compound  space group  system  theory  remark  result
PtAl2  Fm-3m  interstitial C, most stable site, C takes a site of Pt and pushes that atom out, C next to 5 Al, host Pt displaced off the lattice sites, C taken from diamond  r2SCAN  not checked against measurements; the lowest interstitial has a host atom off its site, which may take a high barrier to reach; in the undisturbed crystal it would dissolve less, bind to vacancies more strongly and perhaps move faster  heat of solution without zero-point correction 2.24 eV
hafnium diboride (HfB2)  P6/mmm  interstitial carbon atom, C at the most stable site, with 2 B neighbors, diamond reference  r2SCAN+rVV10 on rescaled r2SCAN geometries  not checked against measurements  heat of solution without zero-point correction 5.35 eV
tungsten silicide (WSi2)  I4/mmm  bound H–vacancy pair, with the vacancy on the Si site,, H adjacent to 1 W and 4 Si, including the cost of creating the Si vacancy, relative to gas-phase H2 and pure silicon  r2SCAN  not checked against measurements; vacancy energies converge slowly with the cell's size in this crystal  heat of solution without zero-point correction 1.63 eV; dissolution energy including zero-point vibrational energy 1.65 eV
molybdenum monocarbide (MoC)  P-6m2  gallium replacing molybdenum, rich limits from the elemental reference phases or the onset of spontaneous vacancy formation, neglecting secondary compound phases  PBEsol on r2SCAN geometries  not checked against measurements  Ga impurity formation energy in the Mo-rich limit, referenced to bulk Ga 4.21 eV; Ga impurity formation energy in the C-rich limit, referenced to bulk Ga 3.76 eV
titanium monosilicide (TiSi)  Pnma  rhodium replacing silicon  r2SCAN  not checked against measurements  solution energy of Rh relative to bulk Rh and bulk Si 0.94 eV
V2N  P-31m  B trapped at a vacancy of V, B next to 1 N, including the vacancy's formation, B taken from B2H6 with release of H2, removed V referred to the pure element  PBEsol on rescaled r2SCAN geometries  not checked against measurements  heat of solution without zero-point correction 3.23 eV; impurity solution energy after r2SCAN zero-point correction 2.90 eV
titanium disilicide (TiSi2)  Cmcm  magnesium replacing silicon, most stable of the symmetry-inequivalent sites  RPBE on r2SCAN geometries  not checked against measurements  solution energy of Mg relative to bulk Mg and bulk Si 0.73 eV
an extra W atom in organosilicate glass (SiCOH) with one methyl group to each Si  -  charge 0, mean over cells' lowest sites  HSE06 on r2SCAN geometries  not checked against measurements; the glass is a bond-switching model  E_sol vs. isolated W atom -2.53 eV
niobium(III) nitride (NbN)  P-6m2  bound Cl–vacancy pair, with the vacancy on the Nb site,, Cl adjacent to 6 N and 8 Nb, including the cost of creating the Nb vacancy, relative to gas-phase Cl2 and pure niobium  PBEsol on rescaled r2SCAN geometries  not checked against measurements  heat of solution without zero-point correction 6.43 eV; impurity solution energy after r2SCAN zero-point correction 6.46 eV
titanium carbosilicide (Ti3SiC2)  P6_3/mmc  yttrium replacing titanium, most stable of the symmetry-inequivalent sites  optB86b-vdW on r2SCAN geometries  not checked against measurements  solution energy of Y relative to bulk Y and bulk Ti 1.70 eV
Mg_i in a-SiOCN:H (11% H)  -  in the 0 charge state, mean over the most stable site of each cell  DD-PBE0 on r2SCAN geometries  not checked against measurements; the glass is a bond-switching model; the glass settled further in some cells  E_sol vs. isolated Mg atom -1.58 eV
titanium(IV) carbide (TiC)  Fm-3m  interstitial sulfur atom, preferred site, S chemical potential from S2(g)  r2SCAN+rVV10 on rescaled r2SCAN geometries  not checked against measurements; the lowest interstitial has a host atom off its site, which may take a high barrier to reach; in the undisturbed crystal it would dissolve less, bind to vacancies much more strongly and perhaps move faster  heat of solution without zero-point correction 2.34 eV; impurity solution energy after r2SCAN zero-point correction 2.39 eV